Compound & Space group & System & Method & Remark & Result \\
\hline
Cu2InBi2 & P21/m & - & DFT (PBEsol) & - & average volume per atom 22.3 Å³/atom \\
Ti$_{2}$CrN$_{3}$ & #139 & -0.75% (001) biaxial strain & MACE-MPA-0 (machine-learned potential) & - & average volume per atom 9.1 Å³/atom \\
MoReS$_{4}$ & - & free-standing 2D crystal & r2SCAN+SOC & - & average DOS within approximately ±0.2 eV of the Fermi level 0.560 states/eV per atom \\
ZnSnSeTe & #38 & - & DFT (LDA) & - & average volume per atom 25.2 Å³/atom \\
FeSn4 & P4/mcc & - & DFT (PBEsol) & - & average DOS within approximately ±0.4 eV of the Fermi level 0.546 states/eV per atom; modulus of rigidity (Hill average) 31.01 GPa; modulus of elasticity (Hill average) 80.77 GPa; elastic stiffness coefficient c$_{11}$ 109.7 GPa; elastic stiffness coefficient c$_{12}$ 37.16 GPa; elastic stiffness coefficient c$_{13}$ 51.86 GPa \\
PuSn & #225 & - & DFT (r2SCAN) & not the ground state; doubtful & elastic stiffness coefficient c$_{11}$ 121.5 GPa; elastic stiffness coefficient c$_{12}$ 6.07 GPa; elastic stiffness coefficient c$_{44}$ -6.87 GPa \\
Al$_{2}$GaP$_{2}$As & #107 & +0.5% (110) biaxial strain & GFN1-xTB (tight binding) & - & strain energy 0.552 meV atom⁻¹; average in-plane stress (σ$_{xx}$ + σ$_{yy}$)/2 (tensile > 0) 0.920 GPa \\
SrBi$_{2}$TiO$_{6}$ & #146 & - & hybrid DFT (HSE06) & - & calculated direct band gap 4.076 eV \\